Computed values

When a (110) slab of body-centered cubic elemental tantalum (4.6 Å film) is calculated with WC (remark: doubtful: it includes the strain energy of another functional's geometry), the surface energy γ is 2.6 J m⁻². Experimentally, Ta (bcc, Im-3m) has a mean surface energy of 2.8 J/m².
We ran PET-OMAD-S (machine-learned potential) on a (010) slab of NbMo5 (Cmmm) (13.3 Å film) and found that its surface energy γ is 3.0 J m⁻².
When a (110) slab of MgZnO2 (P4/mmm) (8.6 Å film) is calculated with DFT-PBEsol (remark: doubtful: it includes the strain energy of another functional's geometry), the surface energy γ is 0.9 J m⁻².
When the (101) surface of Cu2Al3 (I4/mmm) (8.2 Å film) is calculated with PET-MAD-S 1.6 (machine-learned potential), the surface energy γ is 1.4 J m⁻².
We ran revPBE on a (100) slab of SiHfO4 (P4/nbm) (7.5 Å film) (remark: doubtful: it includes the strain energy of another functional's geometry) and found that its surface energy γ is 0.5 J m⁻².
We ran DFT-PBE on the (10-10) surface of SiPb (P63mc) (3.8 Å film) and found that its surface energy γ is 0.4 J m⁻².
We ran MACE-MPA-0 (machine-learned potential) on the (001) surface of FeTeS (P21/c) (8.9 Å film) and found that its surface energy γ is 0.3 J m⁻².
We ran DFT-PBE on a (100) slab of B31 rhodium monogermanide (11.3 Å film) (remark: doubtful: it includes the strain energy of another functional's geometry) and found that its surface energy γ is 1.9 J m⁻².
When a (110) slab of HfZrCrN3 (I4mm) (9.0 Å film) is calculated with DFT-PBE, the surface energy γ is 1.2 J m⁻².
When the (11-20) surface of CdGeN2 (P3m1) (9.8 Å film) is calculated with PET-OMAD-S (machine-learned potential), the surface energy γ is 0.6 J m⁻².
We ran PBE+D3 on a (010) slab of InAlN2 (Pna21) (10.0 Å film) (remark: doubtful: it includes the strain energy of another functional's geometry) and found that its surface energy γ is 2.0 J m⁻².
When the (001) surface of ZnWO4 (P2/c) (5.0 Å film) is calculated with PW91 (remark: doubtful: it includes the strain energy of another functional's geometry), the surface energy γ is 0.6 J m⁻².
We ran DFT-PBEsol on the (11-20) surface of Al3P2As (P3m1) (7.8 Å film) and found that its surface energy γ is 0.9 J m⁻².
We ran DFT-PBE on a (11-20) slab of lanthanum yttriate (P-3m1) (7.5 Å film) (remark: doubtful: it includes the strain energy of another functional's geometry) and found that its surface energy γ is 1.1 J m⁻².
When a (110) slab of LaTh3Zn2 (Fmm2) (7.3 Å film) is calculated with r2SCAN+SOC (remark: doubtful: it includes the strain energy of another functional's geometry), the surface energy γ is 1.2 J m⁻².
We ran PBE+D3 on a (11-20) slab of GaBSb2 (P3m1) (6.0 Å film) (remark: doubtful: it includes the strain energy of another functional's geometry) and found that its surface energy γ is 0.5 J m⁻².
When a (110) slab of Cs2PdF6 (Fm-3m) (12.6 Å film) is calculated with DFT-PBEsol, the surface energy γ is 0.1 J m⁻².
We ran DFT-r2SCAN on the (001) surface of Ta2NbC3 (Immm) (18.9 Å film) and found that its surface energy γ is 3.5 J m⁻².
We ran PET-OMat-S (machine-learned potential) on a (11-20) slab of zinc silicon diphosphide (P3m1) (3.8 Å film) and found that its surface energy γ is 0.4 J m⁻².
When the (010) surface of cotunnite (PbCl2) (Pnma) (9.0 Å film) is calculated with PET-MAD-S 1.6 (machine-learned potential), the surface energy γ is 0.2 J m⁻².
We ran DFT-PBE on a (110) slab of B2 CoTi (10.5 Å film) and found that its surface energy γ is 1.8 J m⁻².
We ran MACE-MPA-0 (machine-learned potential) on a (100) slab of LiCuS2 (Pnnm) (5.8 Å film) and found that its surface energy γ is 0.2 J m⁻².
When a (110) slab of zinc telluride (F-43m) (17.2 Å film) is calculated with PET-OMat-S (machine-learned potential), the surface energy γ is 0.2 J m⁻². Measurements on it find a surface energy of 0.56 J/m² ((110) face, fracture energy, fracture experiments).
When the (100) surface of Pt2GeSi (Pmn21) (7.3 Å film) is calculated with DFT-PBE, the surface energy γ is 1.2 J m⁻².